Calculated properties

| Compound | Space group | Case | Functional | Result |
|---|---|---|---|---|
| Zr<sub>4</sub>TaN<sub>4</sub> (zirconium tantalum nitride) | I4/m | neutral V<sub>Ta</sub> center, Ta-rich | DFT (r2SCAN) | unrelaxed formation energy E<sub>f</sub> 3.15 eV; change in net magnetic moment 0.0 μ_B |
| Sr<sub>2</sub>RhF<sub>7</sub> (strontium rhodium fluoride) | P2<sub>1</sub>/c | (102) slab, top layer 4 F, then F | DFT (r2SCAN) | position of filled surface states above the valence band edge 0.52 eV; mean tensile surface stress (τ<sub>11</sub> + τ<sub>22</sub>)/2 1.5 N/m |